First-principles data

## Nb-doped (10^20.6 cm⁻³) WS2 alloyed with 20% MoS2 and grown at 1000 °C with an anion share of 0.8
HSE06 defect energies with mass action results
remark: an upper limit
decimal logarithm of the compensation charge density in cm⁻³: 12

## tantalum-doped WS2 with a dopant concentration of 10^20.5 cm⁻³, annealed at 425 °C after growth at 950 °C, an anion share of 0.7 and a hydrogen partial pressure of 10^−3.5 bar
VASP (PBEsol) results
remark: hydrogen from H2 or its compound with the anion, whichever gives it the lower chemical potential; an upper limit
decimal logarithm of the compensation charge density in cm⁻³: 12

## Ge, doped with 10^19.7 cm⁻³ Ga, grown at 900 °C
HSE (25% exact exchange in Si, 33% in Ge) defect energies with mass action results
remark: an upper limit
decimal logarithm of the compensation charge density in cm⁻³: 12

## GaAs with 50% GaP, doped with 10^18.25 cm⁻³ Zn, grown at 550 °C with anion share 0.57 and 10^−1 bar of hydrogen, annealed at 550 °C
Our DFT code (r2SCAN) results
remark: an upper limit
decimal logarithm of the compensation charge density in cm⁻³: 12